DFT results

According to r2SCAN, Sc5Mg4Hf (P4/mmm, tetragonal) has a mean Bader charge (Sc) of 0.86 e, a mean Bader charge (Mg) of -0.69 e and a mean Bader charge (Hf) of -1.55 e.